Simulation summary

1. Fe3GaGe2 in P6/mmm: r2SCAN √⟨u_c²⟩ of Fe at 298 K 0.066 angstrom, square root of the mean-square displacement (MSD) of Fe along an axis normal to c at 298 K 0.061 angstrom, √⟨u_c²⟩ of Ga at 298 K 0.104 angstrom, square root of the mean-square displacement (MSD) of Ga along an axis normal to c at 298 K 0.067 angstrom, √⟨u_c²⟩ of Ge at 298 K 0.060 angstrom, square root of the mean-square displacement (MSD) of Ge along an axis normal to c at 298 K 0.085 angstrom
2. lutetium copper sulfide LuCuS<sub>2</sub> in P3m1, trigonal, at 300 K: r2SCAN percentage ratio of third-order to harmonic forces under classical thermal sampling 21, percent 4-phonon contribution to τ⁻¹ of heat-carrying phonons 16, percentage of κ<sub>lat</sub> carried by phonon coherences 2
3. barium tin phosphide Ba<sub>4</sub>SnP<sub>4</sub> in P4<sub>2</sub>/nmc, tetragonal, at 300 K: r2SCAN+rVV10 ω at 50% κ<sub>ph</sub> accumulation 28 1/cm, ω at 90% κ<sub>ph</sub> accumulation 65 1/cm
4. barium cuprate (BaCuO<sub>2</sub>) in Cmcm, orthorhombic, at 300 K: r2SCAN κ<sub>lat</sub> 3.7 W m⁻¹ K⁻¹, lattice thermal conductivity κ<sub>pure</sub> of isotopically pure material 3.8 W m⁻¹ K⁻¹, phonon thermal conductivity for a grain size of 100 nm 3.1 W m⁻¹ K⁻¹, lattice thermal diffusivity α<sub>L</sub> 1.7 mm²/s, ρc_v 2.21 MJ/(m³ K), anharmonic phonon linewidth as a percentage of phonon frequency (weighted by heat capacity) 2.9
5. Cu<sub>2</sub>La<sub>2</sub>O<sub>2</sub>SeS in P4mm, tetragonal: r2SCAN c<sub>V</sub>(298 K) 0.331 J/(g K)
6. gadolinium iridium oxide Gd<sub>2</sub>IrO<sub>6</sub> in P2<sub>1</sub>2<sub>1</sub>2<sub>1</sub>, orthorhombic, at 600 K: r2SCAN percentage ratio of third-order to harmonic forces under classical thermal sampling 22, percent 4-phonon contribution to τ⁻¹ of heat-carrying phonons 7, percentage of κ<sub>lat</sub> carried by phonon coherences 22
7. NbBa<sub>2</sub>SbO<sub>6</sub> in Pmmn, orthorhombic: r2SCAN (remark: has imaginary modes; without LO-TO splitting) highest phonon wavenumber at q = 0 (without LO–TO splitting) 802 1/cm
8. hafnium ruthenium silicide HfRuSi in P-62m, hexagonal: r2SCAN closest Ru–Si contact distance 2.45 angstrom, closest Hf–Si contact distance 2.71 angstrom